{"formula": "ε-FeSi-type NiSi", "xc": "DFT (r2SCAN)", "Wad on α-Al2O3(0001) (r2SCAN) [J m⁻²]": 0.83, "specific interfacial energy with the (0001) face of α-alumina calculated using r2SCAN [J m⁻²]": 1.91, "wetting ratio on sapphire(0001) (r2SCAN)": 0.48}
{"formula": "monoclinic HfZr5C5", "sg": "#8", "case": "partner: sapphire(0001)", "xc": "DFT (r2SCAN)", "Wad on α-Al2O3(0001) (r2SCAN) [J m⁻²]": 1.89, "wetting ratio on sapphire(0001) (r2SCAN)": 0.37}